First-principles data

amorphous silicon barium aluminum oxynitride (Si0.66Ba0.18Al0.16O0.551N0.793) was studied in r²SCAN+rVV10 (remark: a learned potential made the glass), where its Cahill-Pohl minimum thermal conductivity at 300 K equals 1.2 W/(m K), its Cahill-Pohl minimum thermal conductivity at high temperature equals 1.4 W/(m K), its longitudinal speed of sound equals 6.68 km/s and its transverse speed of sound equals 3.77 km/s.
a-Sn0.67Al0.33O1.83 was studied in r²SCAN+rVV10 (remark: a learned potential made the glass), where its Cahill-Pohl minimum thermal conductivity at 300 K equals 1.1 W/(m K), its Cahill-Pohl minimum thermal conductivity at high temperature equals 1.3 W/(m K), its longitudinal speed of sound equals 6.01 km/s and its transverse speed of sound equals 3.16 km/s.
Within r²SCAN+rVV10, amorphous indium tin oxide (Sn/(In+Sn) = 0.3) (remark: a learned potential made the glass) is found to have a Cahill-Pohl minimum thermal conductivity at 300 K of 0.88 W/(m K), a Cahill-Pohl minimum thermal conductivity at high temperature of 0.98 W/(m K), a longitudinal speed of sound of 4.90 km/s and a transverse speed of sound of 2.48 km/s.
Within r²SCAN+rVV10, amorphous Ge48In11S25Se16 (remark: a learned potential made the glass; its conductivities tend to be high) is found to have a Cahill-Pohl minimum thermal conductivity at 300 K of 0.47 W/(m K), a Cahill-Pohl minimum thermal conductivity at high temperature of 0.49 W/(m K), a longitudinal speed of sound of 3.49 km/s and a transverse speed of sound of 1.94 km/s.